DFT results

regular Si-Si bond with added 2 H near the interface of SiO2 on relaxed Si0.5Ge0.5(001), within Si₀.₅Ge₀.₅, 0.7 Å from interface no. 2 by HISS (remark: one site in one model; one charge is only metastable; the passivant doesn't stay bonded at the defect; the same calculation in HSE06 missed its lab check) => transition level above valence band of Si0.5Ge0.5 (+2/+1) -0.14 eV, transition level above valence band of Si0.5Ge0.5 (+2/0) -1.22 eV